DFT results

With DFT (PBEsol), we obtain for the (1 1 0) surface plane of tetragonal ScFeAl2 (P4/mmm, #123) (4.1 Å film) a density of states within about 0.2 eV of the Fermi level of 0.989 states/eV per atom and a largest spin moment on one atom of 2.081 μB.